crystal & method & remark & minimum C-C separation [Å] \\
\hline
the Σ17 (223)[1-10] symmetric tilt grain boundary in diamond-cubic C & r²SCAN & a lower structure may exist & 1.46 \\